Calculated properties

Compound, System, Method, Remark, Result
W(110) (clean surface), "reaction SiMe3(NHSiMe3) → Si2C5H16N* + CH3* (SiMe3(NHSiMe3) = hexamethyldisilazane), 1.13 nm² cell", rev-vdW-DF2//r2SCAN+rVV10, r2SCAN+rVV10 missed its lab check on barriers, activation barrier (from the adsorbed state) 0.50 eV; transition-state energy (relative to the separated reactants) -0.24 eV
Ru(0001) (clean surface), "reaction TiCl4 → TiCl3* + Cl*, 1.01 nm² cell", optB88-vdW//r2SCAN+rVV10, r2SCAN+rVV10 missed its lab check on barriers; a higher saddle may lie on the way; other bonds change too, activation barrier (from the adsorbed state) 0.22 eV; transition-state energy (relative to the separated reactants) -2.67 eV
hydroxylated monoclinic ZrO2(-111) with 4.5 bridging OH/nm², "reaction O-H* + MoO2Cl2 → O-MoO2Cl* + HCl (first ligand exchange), 1.33 nm² cell", r2SCAN+rVV10, this method missed its lab check on barriers, "activation barrier (from the adsorbed state) 0.53 eV; transition-state energy (relative to the separated reactants) -2.05 eV; reverse barrier (from the adsorbed products) 0.30 eV; overall barrier (largest rise from any state to a later one, desorption included) 0.61 eV"
"Si0.5Ge0.5(100)-(2×1), with one H on each dimer atom", "etch step (*Ge)2GeF2 + HF(g) → (*Ge)GeF3 + *GeH (HF breaking the Ge-Ge back bond; once the site has reacted with 1 HF), 1.22 nm² cell", r2SCAN+rVV10, this method missed its lab check on barriers; one random arrangement of the alloy, activation barrier (from the adsorbed state) 1.84 eV; transition-state energy (relative to the separated reactants) 1.36 eV; reverse barrier 1.52 eV
amorphous HfO2 with 6.7×10¹⁴ OH/cm², "reaction C5H13O3Si* + H2O → C5H14O3Si + OH* at a full inhibitor layer of trimethoxy(propyl)silane (bound by Si(nPr)(OMe)3 + H* → SiC5H13O2* + CH4O; 2.5 per nm²), 1.19 nm² cell", rev-vdW-DF2//r2SCAN+rVV10, r2SCAN+rVV10 missed its lab check on layers' densities and losses; one patch of a glass that a learned potential made, activation barrier (from the adsorbed state) 0.81 eV; transition-state energy (relative to the separated reactants) 0.24 eV; reaction energy (from the separated reactants to the adsorbed products) -0.06 eV; reaction energy (from the separated reactants to the separated products) 0.76 eV; desorption energy of the gaseous product 0.82 eV
(2×1)-O/Mo(110) with 1/2 ML of O at 3-fold sites, "reaction H2 → H* + H* (on the surface's metal atoms), 1.12 nm² cell", rev-vdW-DF2//r2SCAN+rVV10, r2SCAN+rVV10 missed its lab check on barriers, activation barrier (from the adsorbed state) 0.04 eV; transition-state energy (relative to the separated reactants) 0.01 eV
a-SiO2 with 4.1 F atoms/nm², "etch step (*O)SiF3 + CHF3(g) → *OCHF2 + SiF4(g) (CHF3 breaking the last Si-O back bond; once the site has reacted with 1 HF), at the Si that starts bonded to F at 1.56, F at 1.57, F at 1.57 and O at 1.61 Å, whose 1.61 Å bond breaks, 1.45 nm² cell", r2SCAN+rVV10, "this method missed its lab check on barriers; one patch of a glass that a learned potential made; one site of one small amorphous model; the surface is metastable, as it has a lower form", "activation barrier (from the adsorbed state) 2.42 eV; transition-state energy (relative to the separated reactants) 2.11 eV; reverse barrier (from the adsorbed products) 2.42 eV; overall barrier (largest rise from any state to a later one, desorption included) 2.42 eV"
β-Si3N4(0001) with 6.0 surface NH2 and 6.0 surface NH species per square nanometre, "reaction N-H* + Ti(OiPr)4 → N-Ti(OiPr)3* + iPrOH (first ligand exchange), 1.50 nm² cell", rev-vdW-DF2//r2SCAN+rVV10, r2SCAN+rVV10 missed its lab check on barriers, "activation barrier (from the adsorbed state) 0.75 eV; transition-state energy (relative to the separated reactants) -0.07 eV; reverse barrier (from the adsorbed products) 0.23 eV; overall barrier (largest rise from any state to a later one, desorption included) 0.94 eV"
"OH-covered bixbyite Y2O3(111), bridging OH site density 3.1 per nm²", "reaction OH* + MeSO3H → O3SMe* + H2O (surface group's replacement), 1.94 nm² cell", rev-vdW-DF2//r2SCAN+rVV10, not checked against measurements; a barrierless path may exist; a higher saddle may lie on the way; a lower path may exist; the product isn't quite the equation's; the saddle covers only a later part of the step; the saddle may be that of another motion, "activation barrier (from the start of the path) 0.01 eV; transition-state energy (relative to the separated reactants) -1.60 eV; reverse barrier (from the adsorbed products) 0.75 eV; overall barrier (largest rise from any state to a later one, desorption included) 0.98 eV"
otherwise H-covered Si(001)-(2×1) with SB steps (nonrebonded), "reaction CH3* + H* → CH4(g) (recombinative desorption) at two neighbouring atoms of a step's edge (Si-CH3 and Si-H), 4.73 nm² cell", rev-vdW-DF2//r2SCAN+rVV10, "r2SCAN+rVV10 missed its lab check on barriers; a spin crossing wasn't calculated; a state with two lone dangling bonds may have a lower, spin-polarized form", activation barrier 2.81 eV
HfF4(100) with one added HfF4 unit, "ligand transfer F* + SiCl4 → Cl* + SiFCl3, which hands Cl to the added Hf atom (originally bonded to 6 F), 1.52 nm² cell", r2SCAN+rVV10, this method missed its lab check on barriers, "activation barrier (from the adsorbed state) 0.67 eV; transition-state energy (relative to the separated reactants) 0.06 eV; reverse barrier (from the adsorbed products) 0.83 eV; overall barrier (largest rise from any state to a later one, desorption included) 0.68 eV"
"fluorinated α-Al2O3(0001), with 15.3 F per nm²", "ligand transfer F* + Si(CH3)4 → CH3* + SiF(CH3)3, which hands CH3 to a top Al atom (originally bonded to 3 O and 3 F), 1.37 nm² cell", ωB97M-V//r2SCAN+rVV10, r2SCAN+rVV10 missed its lab check on barriers; a surface atom is also pulled from its site, "activation barrier (from the adsorbed state) 3.32 eV; transition-state energy (relative to the separated reactants) 3.02 eV; reverse barrier (from the adsorbed products) 1.34 eV; overall barrier (largest rise from any state to a later one, desorption included) 3.32 eV"
"unpassivated, adsorbate-free Ge(001) surface, 2×1", "reaction PH3(g) → PH2* + H* (dissociative adsorption; PH2 goes to the Ge atom and H to the P atom) at the two atoms of one dimer (bare Ge and bare P), 2.56 nm² cell", r2SCAN+rVV10, this method missed its lab check on barriers; the adsorbed state is at another site, activation barrier (from the adsorbed state) 1.02 eV
clean rhodium (111) surface, "reaction MoO2Cl* → MoO2* + Cl* (further dissociation; following MoO2Cl2 → MoO2Cl* + Cl*; the grafted Mo is bonded to three Rh of the surface), 0.99 nm² cell", rev-vdW-DF2//r2SCAN+rVV10, not checked against measurements; its electronic state is in doubt; r2SCAN+rVV10's magnetism here may be an artefact, activation barrier 0.52 eV; reverse barrier 0.05 eV
hydrogen-terminated GaN(000-1) surface, "reaction Mg(C5H5)2(g) + H* → MgC5H5* + C5H6(g) (exchange with a surface group; the molecule's C atom bonds to the surface group's H atom, and the rest of the molecule stays on the surface) at a surface N atom, H on three top atoms in four, 1.05 nm² cell", ωB97M-V//r2SCAN+rVV10, not checked against measurements; a lower path may exist, activation barrier (from an intermediate) 1.64 eV; transition-state energy (relative to the separated reactants) 0.49 eV; reverse barrier (from an intermediate) 0.59 eV
"OH-covered Cu2O(100) (5.6 bridging OH per nm²), a model for native Cu oxide", "reaction O-H* + Hf(NO3)4 → O-Hf(NO3)3* + HNO3, 1.43 nm² cell", optB88-vdW//r2SCAN+rVV10, r2SCAN+rVV10 missed its lab check on barriers, activation barrier (from the adsorbed state) 0.46 eV; transition-state energy (relative to the separated reactants) -1.26 eV
Si44N62H26 model of a-SiN:H with 20% hydrogen content, "reaction Si-N + CH3OH → Si-OCH3 + H-N of one molecule with one Si-N bond, at one 1.79 Å bond picked for a low transition state, with the attacked Si bonded to 1 H and 3 N, and the leaving N to 1 H and 2 Si at angles of 119° and 126° to the bond", r2SCAN on r2SCAN+rVV10 geometries, "barely checked against measurements; the glass is a bond-switching model; probably about 0.2 eV too low, to judge by coupled cluster on molecules", activation barrier (from the molecule's lowest state beside the bond) 0.36 eV
"fluorinated wurtzite ZnO(0001), with 5.6 bridging F per nm²", "etch step *ZnF2 + *O + HF(g) + H2O(g) → *ZnF2-F + *O-H + H2O(g) (HF splitting its H-F bond over ZnF2 and O, with H2O as the proton's relay), 1.08 nm² cell", HSE06-D3(BJ)//r2SCAN+rVV10, not checked against measurements; a higher saddle may lie on the way; the barrier may be largely the molecule's release from another site; the polar slab has an unscreened field, activation barrier (from the adsorbed state) 1.39 eV; transition-state energy (relative to the separated reactants) -0.64 eV
otherwise H-covered 4H-SiC(0001), "reaction C2H5* → H* + C2H4(g) (β-hydride elimination; the group's β H atom goes to the Si atom that bore the alkyl) at two neighbouring top atoms (Si-C2H5 and Si-H), 0.98 nm² cell", rev-vdW-DF2//r2SCAN+rVV10, not checked against measurements, activation barrier 3.57 eV; reverse barrier (from the adsorbed products) 2.40 eV
otherwise H-terminated Ge(001)-(2×1) with one As atom as the dimer partner of the first atom, "reaction Cl* + H* → HCl(g) (recombinative desorption) at neighbouring atoms of two dimers in one row (Ge-Cl and Ge-H), no H on As, 2.56 nm² cell", r2SCAN+rVV10, this method missed its lab check on barriers; no saddle was found, activation barrier 2.30 eV
clean GaAs(001) with the c(4×4)β reconstruction, "reaction Ga(CH3)3(g) → Ga(CH3)2* + CH3* (dissociative adsorption) at the two atoms of one dimer (bare As and bare As), the dimer is the middle one of its block, 1.28 nm² cell", rev-vdW-DF2//r2SCAN+rVV10, r2SCAN+rVV10 missed its lab check on barriers, activation barrier (from the adsorbed state) 1.36 eV; transition-state energy (relative to the separated reactants) 0.85 eV; reverse barrier 1.70 eV; overall barrier (largest rise from any state to a later one) 1.36 eV
"2×1-reconstructed Ge(001), otherwise H-terminated", "reaction Cl* + H* → HCl(g) (recombinative desorption) at the two atoms of one dimer (Ge-Cl and Ge-H), 2.56 nm² cell", HSE06-D3(BJ)//r2SCAN+rVV10 with a ωB97M-V cluster correction, r2SCAN+rVV10 missed its lab check on barriers; a lower path may exist; no saddle was found, activation barrier 2.16 eV
AlN(10-10) surface terminated by one OH per top-layer Al and one H per top-layer N, "reaction O-H* + SiMe3(NMe2) → O-SiMe3* + HNMe2 (first ligand exchange), 0.93 nm² cell", RPBE//r2SCAN+rVV10, r2SCAN+rVV10 missed its lab check on barriers, "activation barrier (from the adsorbed state) 1.23 eV; transition-state energy (relative to the separated reactants) 1.53 eV; reverse barrier (from the adsorbed products) 1.43 eV; overall barrier (largest rise from any state to a later one, desorption included) 1.53 eV"
clean TiN (100) facet, "reaction [C4H7O]* + Ru(dmbd)(CO)3 → [C4H7O]Ru(dmbd)(CO)2* + CO (Ru(dmbd)(CO)3 = tricarbonyl(2,3-dimethylbutadiene)ruthenium) at a full inhibitor layer of butanal (bound by butanal → C4H7O* + ½ H2; 5.6 per nm²), less one molecule per cell,, 1.78 nm² cell", rev-vdW-DF2//r2SCAN+rVV10, "not checked against measurements; from a constrained structure, not a true saddle; its electronic state is in doubt", activation barrier (from the adsorbed state) 3.94 eV
"amorphous SiOCN (hydrogen content 11 at.%, cell composition Si40O40N18C10H14)", "reaction Si-C + NH3 → Si-NH2 + H-C of one molecule with one Si-C bond, at one 1.84 Å bond picked as typical, with the attacked Si bonded to 1 O and 3 C, and the leaving C to 2 H and 2 Si at angles of 105°, 109° and 114° to the bond", PBE0-D3(BJ) on r2SCAN+rVV10 geometries, "barely checked against measurements; the glass is a bond-switching model; other bonds change too; probably about 0.2 eV too low, to judge by coupled cluster on molecules; includes the molecule's move from another atom, where it may react more easily", activation barrier (from the molecule's lowest state beside the bond) 3.17 eV
Cu(100) (clean surface), "reaction H2 → H* + H*, 1.01 nm² cell", r2SCAN+rVV10, this method missed its lab check on barriers, activation barrier (from the adsorbed state) 0.32 eV; transition-state energy (relative to the separated reactants) 0.23 eV
amorphous MoO3 with 4.1 OH per nm² (a model of molybdenum's native oxide), "reaction OH* + AcOH → OAc* + H2O (AcOH = acetic acid), 1.46 nm² cell", rev-vdW-DF2//r2SCAN+rVV10, r2SCAN+rVV10 missed its lab check on barriers; a lower path may exist; one patch of a glass that a learned potential made, activation barrier (from the adsorbed state) 0.68 eV; transition-state energy (relative to the separated reactants) -0.36 eV
amorphous InGaZnO4 with 6.9 × 10¹⁴ OH groups/cm², "reaction O-H* + SiCl4 → O-SiCl3* + HCl (first ligand exchange), 1.16 nm² cell", RPBE//r2SCAN+rVV10, r2SCAN+rVV10 missed its lab check on barriers; a higher saddle may lie on the way; one patch of a glass that a learned potential made, "activation barrier (from the adsorbed state) -0.55 eV; transition-state energy (relative to the separated reactants) 0.49 eV; reverse barrier (from the adsorbed products) 0.59 eV; overall barrier (largest rise from any state to a later one, desorption included) 1.04 eV"
"unpassivated, adsorbate-free Ge(001) surface, 2×1", "reaction SiH4(g) → SiH3* + H* (dissociative adsorption; SiH3 goes to the Sn atom and H to the Ge atom) at neighbouring atoms of two dimers in one row (bare Ge and bare Sn), 2.56 nm² cell", r2SCAN+rVV10, this method missed its lab check on barriers, activation barrier (from the adsorbed state) 0.72 eV; transition-state energy (relative to the separated reactants) 0.36 eV; reverse barrier 1.31 eV; overall barrier (largest rise from any state to a later one) 0.72 eV
clean C54-TiSi2(001), "reaction Ru(chd)(CO)3 → C9H7O3Ru* + H* (by C-H scission; Ru(chd)(CO)3 = tricarbonyl(1,3-cyclohexadiene)ruthenium), 1.57 nm² cell", rev-vdW-DF2//r2SCAN+rVV10, r2SCAN+rVV10 missed its lab check on barriers; includes a rearrangement of the surface; the adsorbed molecule has a nearly broken bond; the slab has a lower form, activation barrier (from the adsorbed state) 0.90 eV